{"compound": "Pt12GaSn3", "space_group": "P4/mmm", "system": "neutral Ga-on-Sn antisite (site 2 of 2), 32-atom cell", "method": "r²SCAN", "mean radial displacement of the defect's first coordination shell (positive outward) [angstrom]": -0.035, "largest atomic shift in the host crystal [angstrom]": 0.073}
{"compound": "AgNi5Te8", "space_group": "I-4m2", "system": "neutral vacant Ni site (4-fold site), 28-atom cell", "method": "r²SCAN", "mean radial displacement of the defect's first coordination shell (positive outward) [angstrom]": 0.124, "largest atomic shift in the host crystal [angstrom]": 0.126}
{"compound": "YSc2AlN4", "space_group": "R-3m", "system": "neutral antisite Al on the Sc sublattice, 32-atom cell", "method": "r²SCAN", "mean radial displacement of the defect's first coordination shell (positive outward) [angstrom]": -0.076, "largest atomic shift in the host crystal [angstrom]": 0.106}
{"compound": "In3GaAl2P6", "space_group": "Pm", "system": "neutral Ga-on-In antisite (site 2 of 3), 24-atom cell", "method": "r²SCAN", "mean radial displacement of the defect's first coordination shell (positive outward) [angstrom]": -0.142, "largest atomic shift in the host crystal [angstrom]": 0.158}
{"compound": "V3Mo5N8", "space_group": "P-3m1", "system": "neutral vacant Mo site (site 3 of 3), 32-atom cell", "method": "r²SCAN", "mean radial displacement of the defect's first coordination shell (positive outward) [angstrom]": 0.003, "largest atomic shift in the host crystal [angstrom]": 0.170}
{"compound": "MgPtAl5", "space_group": "P4/mmm", "system": "neutral Al vacancy (12-fold site), 28-atom cell", "method": "r²SCAN", "mean radial displacement of the defect's first coordination shell (positive outward) [angstrom]": -0.027, "largest atomic shift in the host crystal [angstrom]": 0.083}
{"compound": "InGaAl3P5", "space_group": "Cm", "system": "neutral vacant P site (site 2 of 5), 30-atom cell", "method": "r²SCAN", "mean radial displacement of the defect's first coordination shell (positive outward) [angstrom]": -0.165, "largest atomic shift in the host crystal [angstrom]": 0.348}
{"compound": "CsRbLa2O4", "space_group": "P-6m2", "system": "neutral vacant O site (site 1 of 2), 32-atom cell", "method": "r²SCAN", "mean radial displacement of the defect's first coordination shell (positive outward) [angstrom]": 0.075, "largest atomic shift in the host crystal [angstrom]": 0.113}
{"compound": "Ga7AlN5P3", "space_group": "Pm", "system": "neutral Ga vacancy (site 1 of 7), 32-atom cell", "method": "r²SCAN", "mean radial displacement of the defect's first coordination shell (positive outward) [angstrom]": 0.224, "largest atomic shift in the host crystal [angstrom]": 0.517}
{"compound": "Ba8Au5Ag", "space_group": "I-4", "system": "neutral antisite Ag on the Au sublattice (site 1 of 2), 28-atom cell", "method": "r²SCAN", "mean radial displacement of the defect's first coordination shell (positive outward) [angstrom]": 0.035, "largest atomic shift in the host crystal [angstrom]": 0.049}
{"compound": "Co2Pd3Ni3", "space_group": "Cm", "system": "neutral Pd vacancy (next to 2 Co, 6 Ni and 4 Pd), 24-atom cell", "method": "r²SCAN", "mean radial displacement of the defect's first coordination shell (positive outward) [angstrom]": -0.063, "largest atomic shift in the host crystal [angstrom]": 0.116}
{"compound": "Co3PdNi3", "space_group": "I4mm", "system": "neutral vacant Ni site (next to 8 Co and 4 Ni), 35-atom cell", "method": "GGA-PBEsol", "mean radial displacement of the defect's first coordination shell (positive outward) [angstrom]": -0.034, "largest atomic shift in the host crystal [angstrom]": 0.086}
{"compound": "In2Al3PAs4", "space_group": "R3m", "system": "neutral vacant Al site (next to 3 As and 1 P), 40-atom cell", "method": "r²SCAN", "mean radial displacement of the defect's first coordination shell (positive outward) [angstrom]": -0.019, "largest atomic shift in the host crystal [angstrom]": 0.092}
{"compound": "WMoGe2Si2", "space_group": "P4/mmm", "system": "neutral Mo vacancy, 24-atom cell", "method": "r²SCAN", "mean radial displacement of the defect's first coordination shell (positive outward) [angstrom]": -0.028, "largest atomic shift in the host crystal [angstrom]": 0.064}
{"compound": "Fe2Pt", "space_group": "Pnma", "system": "neutral vacant Fe site (site 2 of 2), 24-atom cell", "method": "GGA-PBEsol", "mean radial displacement of the defect's first coordination shell (positive outward) [angstrom]": -0.021, "largest atomic shift in the host crystal [angstrom]": 0.088}
{"compound": "In3GaSb4", "space_group": "I-42m", "system": "neutral vacant In site (site 2 of 2), 40-atom cell", "method": "r²SCAN", "mean radial displacement of the defect's first coordination shell (positive outward) [angstrom]": -0.381, "largest atomic shift in the host crystal [angstrom]": 0.384}